When a complex of substitutional Al on the Y site and substitutional Al on the Y site in cubic yttrium(III) oxide (#206) (charge +1, spin 1/2, on the Y site with 6 O at a mean 2.28 Å and the Y site with 6 O at a mean 2.28 Å, about C1 symmetry, nucleus: Al with 4 O at 1.82 to 1.88 Å, part of the defect, 3.02 Å from the atom with the most spin) is calculated with HSE (remark: a lower, rearranged state exists; the isotropic part lacks core polarization), the isotropic ²⁷Al hyperfine coupling a is -4.60 MHz and the axial ²⁷Al hyperfine coupling b (A∥ = a + 2b) is 0.38 MHz.
When a complex of substitutional N on the O site and substitutional Ga on the Al site in alpha-aluminium oxide (charge 0, spin 1/2, about C1 symmetry, nucleus: Al with 5 O at 1.86 to 2.00 Å and 1 N at 1.89 Å, 1.89 Å from the atom with the most spin) is calculated with PBEsol on HSE06 geometries (remark: the isotropic part lacks core polarization), the isotropic ²⁷Al hyperfine coupling a is -19.9 MHz and the axial ²⁷Al hyperfine coupling b (A∥ = a + 2b) is 1.31 MHz.
We ran HSE on a complex of a vacancy on the Al sublattice and substitutional Ge on the Al site in w-aluminium nitride (charge 0, spin 1, about C1 symmetry, nucleus: Al with 4 N at 1.87 to 1.92 Å, 4.59 Å from the atom with the most spin) (remark: the isotropic part lacks core polarization) and found that its isotropic ²⁷Al hyperfine coupling a is -13.8 MHz and its axial ²⁷Al hyperfine coupling b (A∥ = a + 2b) is 0.45 MHz.